crystal & space group & theory & result \\
\hline
CsS(011) deposited on YScO3(001) & - & r2SCAN+rVV10 with HSE06 band edges & valence band offset of CsS with respect to YScO3 1.01 eV; conduction band offset of CsS with respect to YScO3 -2.59 eV \\
Ta3C & C2/m & r2SCAN & net magnetic moment μ 0.0 Bohr magnetons per atom \\